Computed values

[r²SCAN] rhombohedral MgAu₄CuAl₂ in R3̄m, neutral interstitial oxygen atom (Oᵢ), 32-atom supercell: density of states within about 0.4 eV of the Fermi energy = 0.255 states/eV per atom
[HSE] monoclinic Mg₃YRhNi₇ in Cm, substitutional cadmium on the magnesium site (CdMg) (next to 1 Mg, 9 Ni, 3 Rh and 3 Y), site fraction 1/9: substitution energy = 0.44 eV
[MACE-MPA-0 (machine-learned potential)] BaPdZn2 in R3m: elastic constant C44 = 9.47 GPa, Poisson's ratio (Voigt–Reuss–Hill average) = 0.322, longitudinal sound velocity vl (polycrystalline) = 3.151 km s⁻¹, shear sound speed (polycrystalline) = 1.615 km s⁻¹, Debye temperature (elastic) = 183.7 K
[MACE-MPA-0+D3(BJ) (machine-learned potential)] monoclinic InGa₃AlAs₃Sb₂ in Cm: mean atomic volume = 26.1 A^3/atom
[GGA-PBEsol] rhombohedral Au₄InGa₂ in R3̄m: density of states within about 0.2 eV of the Fermi energy = 0.367 states/eV per atom
[LDA] cubic TiFeIrGa in F4̄3m, (110)-oriented surface, 10.5 Å thin film: density of states within about 0.2 eV of the Fermi energy = 0.674 states/eV per atom, spin polarization near EF = -44.77 %, largest on-site spin moment = 1.936 μB
[LDA] orthorhombic CdTiO₃ (cadmium metatitanate) in Pmc2₁, substitutional indium on the titanium site (InTi), site fraction 1/8 (remark: doubtful: the moment doesn't fit the electron count, so bands are partly filled on this k-mesh): total magnetic moment per cell = 0.858 μB, largest on-site spin moment = 0.104 μB
[GGA-PBEsol] hexagonal Ir₃Co in P6̄m2, substitutional iron on the iridium site (FeIr) (next to 12 Ir), site fraction 1/27: density of states within about 0.4 eV of the Fermi energy = 1.148 states/eV per atom, spin polarization near EF = 2.59 %, total magnetic moment per cell = 19.12 μB, largest on-site spin moment = 2.524 μB
[r²SCAN] β-YDS, substitutional calcium on the yttrium site (CaY), site fraction 1/6: total magnetic moment per cell = 1 μB, largest on-site spin moment = 0.247 μB
[r2SCAN+D3(BJ)] cubic VIr₇ in Fm3̄m, neutral interstitial oxygen atom (Oᵢ), 32-atom supercell: density of states within about 0.4 eV of the Fermi energy = 0.688 states/eV per atom
[mBEEF] monoclinic Al₂TeSSe in Cc: me* = 0.63 m_e
[r2SCAN+rVV10] full-Heusler Co₂FeAl, substitutional zinc on the aluminum site (ZnAl), site fraction 1/8: density of states within about 0.4 eV of the Fermi energy = 0.453 states/eV per atom, spin polarization near EF = -18.46 %, total magnetic moment per cell = 40.27 μB, largest on-site spin moment = 2.933 μB
[GAM] 1T-platinum disulphide, substitutional vanadium on the platinum site, with 25% vanadium (remark: doubtful: the moment doesn't fit the electron count, so bands are partly filled on this k-mesh): total magnetic moment per cell = 1.19 μB, largest on-site spin moment = 1.606 μB
[r²SCAN] Ta6Nb5 in C2/m, (001) surface, 12.4 Å film: density of states within about 0.2 eV of the Fermi energy = 1.280 states/eV per atom
[PET-OMAD-S (machine-learned potential)] SrAg2Te2 in C2/c, (001) surface, 6.8 Å film: surface formation energy = 0.11 J/m^2
[MS-B86bl] BaMgH4 in Cmcm (remark: doubtful: it includes the strain energy of another functional's geometry): formation energy per atom = -0.40 eV atom⁻¹
[N12] orthorhombic Ba₃SrZr₂S₄Te₄ in Amm2: mean atomic volume = 30.1 A^3/atom
[BEEF-vdW] Zr5GaSn2 in I4/mcm, (101) surface, 12.2 Å film: density of states within about 0.2 eV of the Fermi energy = 1.032 states/eV per atom
[r²SCAN] hexagonal La₃IrSn₃Ge₂ in P6̄2m, (101̄0)-oriented surface, 19.8 Å thin film: avg. NN distance rNN = 2.920 Å, shortest nearest-neighbor distance = 2.777 Å
[r²SCAN] orthorhombic Ba₂Au₂Sn in Immm, (010)-oriented surface, 9.6 Å thin film: avg. NN distance rNN = 3.035 Å, slab thickness d between the centres of the outermost atoms = 9.179 Å, shortest nearest-neighbor distance = 2.804 Å
[r2SCAN+SOC] orthorhombic Mg₂LaPd in Cmcm, (110)-oriented surface, 11.9 Å thin film (remark: doubtful: it includes the strain energy of another functional's geometry): surface formation energy = 1.06 J/m^2
[r²SCAN] Ca2FeMoO6 in P21/c, (010) surface, 5.5 Å film: largest on-site spin moment = 3.488 μB
[r²SCAN] Cu4As in I4/m, (100) surface, 8.7 Å film: density of states within about 0.2 eV of the Fermi energy = 0.345 states/eV per atom
[GGA-PBEsol] monoclinic Zr₃Ga₇ in C2/m, (100)-oriented surface, 15.0 Å thin film: work function = 4.03 eV